{"compound": "rhombohedral Al4NP3", "space_group": "R3m", "system": "P-site Sb (Sb_P) (site 3 of 3), 1 of 12 replaced", "method": "DD-r2SCANH", "computed largest Eg near the Fermi energy [eV]": 0.735, "computed electronic gap between occupied and empty levels [eV]": 0.735}
{"compound": "Ti2Pt2SSe7", "space_group": "P3m1", "system": "neutral S-on-Se antisite (site 2 of 7), 36-atom cell, from the pure elements", "method": "r2SCAN+SOC", "remark": "doubtful: it includes the strain energy of another functional's geometry", "defect formation enthalpy ΔHf [eV]": -0.27}
{"compound": "triclinic W3CrB4", "space_group": "P1", "system": "B-site Ga (Ga_B) (site 4 of 4), 1 of 16 replaced", "method": "rev-vdW-DF2", "D(E) averaged from about 0.4 eV below to about 0.4 eV above EF [states/eV per atom]": 0.435}
{"compound": "tetragonal SrCuGe", "space_group": "P4/nmm", "system": "neutral native Ge interstitial (Ge_i), supercell size: 24 atoms, reference: pure elements", "method": "LDA", "remark": "doubtful: it includes the strain energy of another functional's geometry", "defect formation enthalpy ΔHf [eV]": 0.80}
{"compound": "In2Al2N3P", "space_group": "Pm", "system": "neutral Al-on-In antisite (next to 2 N and 2 P), under -2.4% of biaxial strain in the (001) plane (on the ordered crystal's own axes), 32-atom cell", "method": "r2SCAN", "computed electronic gap between occupied and empty levels [eV]": 0.037}
{"compound": "rhombohedral LuHCl", "space_group": "R-3m", "system": "sheet, 1L", "method": "r2SCAN+rVV10+SOC", "D(E) averaged from about 0.2 eV below to about 0.2 eV above EF [states/eV per atom]": 0.133}
{"compound": "tetragonal NaMgSb", "space_group": "P4/nmm", "method": "revTPSS", "computed largest Eg near the Fermi energy [eV]": 1.143, "computed electronic gap between occupied and empty levels [eV]": 1.143}
{"compound": "tetragonal NpOI", "space_group": "P4/nmm", "system": "sheet, 2-layer slab", "method": "rVV10", "net magnetization [μ_B/atom]": 1.33}